First-principles data

PBE0-D3(BJ)/SMD//B3LYP-D4 gives the aqueous cleavage of the Si-O bond of Si(OH)3-OGe(OH)3 (a cluster model of SiGe's oxide) by two HF (3 further explicit waters, etchant at 1 mol/L, its parts already together, associative path) (remark: this method missed its lab check) a ΔGRC relative to isolated reactants (T = 25 °C) of 17.4 kJ mol⁻¹, a Gibbs free energy change at 25 °C from the separated reactants to transition state 1 (Si-F bond-forming step) of 51.9 kJ mol⁻¹, a ΔG(separated reactants → intermediate adduct) at 25 °C of 32.2 kJ mol⁻¹, a ΔG(TS2, Si–O cleavage + H transfer) vs. separated reactants at 25 °C of 41.4 kJ mol⁻¹ and a relative free energy of the product complex (PC) at 25 °C, with the sum of the isolated reactants set to zero of -6.6 kJ mol⁻¹.
r2SCAN on r2SCAN+rVV10 geometries predicts that a surface W atom (bonded to 10 W, and to Cl and Ti of the adsorbate; 0.1 Å above the adsorbate-free surface's top heavy atom; one of 3 alike) beside the adsorbed product of the step TiCl4 → TiCl3* + Cl* on bare W(110) (coverage 0.88 per nm²) (remark: the product may have lower forms) has a Bader atomic charge q(W) in the electronic ground state of 0.14 e, a final-state Bader charge of W, including the core-hole charge of -0.45 e and a range of initial-state W 4f7/2 core-level shifts among like atoms (max − min) of 0.08 eV.